First-principles data

rhombohedral BaTiO3 (R3m), -1.2% uniaxial strain along [1-100]
functional: DFT-PBE
average strain perpendicular to the loading direction: 0.492 %